TaNb2P3 in Imm2 was studied in PBEsol, where its wavenumber of the lowest-lying optical phonon at the Brillouin zone centre (negative if imaginary) equals 66.46 1/cm.
Within PBEsol, Mn3FeRh2 in P4/mmm is found to have a wavenumber of the lowest-lying optical phonon at the Brillouin zone centre (negative if imaginary) of 125.3 1/cm.
Within PBEsol, ordered RbZnAs0.5Sb0.5 in P-6m2 is found to have a wavenumber of the lowest-lying optical phonon at the Brillouin zone centre (negative if imaginary) of 38.07 1/cm.
InGaO3 in Cmc2_1 (uniaxial strain ∥ [100]: -0.75%) was studied in MACE-MPA-0+D3(BJ) (machine-learned potential), where its wavenumber of the lowest-lying optical phonon at the Brillouin zone centre (negative if imaginary) equals 68.60 1/cm.